Calculated properties

(111) surface of silicon with one H atop every top-layer Si atom, etch step (*Si)3SiH + F2(g) → (*Si)2SiHF + *SiF (F2 breaking the Si-Si back bond), 1.15 nm² cell
functional: RPBE//r²SCAN+rVV10
remark: not checked against measurements
reaction energy (from the separated reactants to the product): -5.44 eV

iPr-dad adsorbed on Si-terminated NiSi2(111), iPr-dad: 1,4-diisopropyl-1,4-diazabutadiene
functional: rev-vdW-DF2
zero-point energy change on adsorption: 0.05 eV
net Bader charge on the adsorbate: -1.41 e
work function change on adsorption (one adsorbate per 1.54 nm²): -0.55 eV
highest harmonic wavenumber of the adsorbate: 3026 cm-1

OH- and NH-terminated β-Si3N4(0001) (6.0 OH/nm², 6.0 NH/nm²), reaction O-H* + Hf(NMe2)4 → O-Hf(NMe2)3* + HNMe2 (Hf(NMe2)4 = tetrakis(dimethylamido)hafnium) at a full inhibitor layer of bis(dimethylamino)dimethylsilane (bound by SiMe2(NMe2)2 + H* → SiC4H12N* + C2H7N; 2.0 per nm²), 1.50 nm² cell, gas at 10 Pa
functional: transition-state theory on HSE06-D3(BJ)//r²SCAN+rVV10
remark: not checked against measurements; a higher saddle may lie on the way; from a constrained structure, not a true saddle; the separated products may be too high; the slab has a lower form; with estimated vibrations
log10 of the net rate per site in s⁻¹, ignoring competing reactions (150 °C): -24.2
log10 of the net rate per site in s⁻¹, ignoring competing reactions (250 °C): -20.2
log10 of the net rate per site in s⁻¹, ignoring competing reactions (350 °C): -17.4

amorphous WO3 with 4.1 OH per nm² (a model of tungsten's native oxide), 3-hexyne adsorbed, 1.46 nm² cell, gas at 10 Pa
functional: transition-state theory on optB88-vdW//r²SCAN+rVV10
remark: not checked against measurements; one patch of a glass that a learned potential made
log10 of the equilibrium fractional coverage by the intact molecule, ignoring reactions (250 °C): -3.6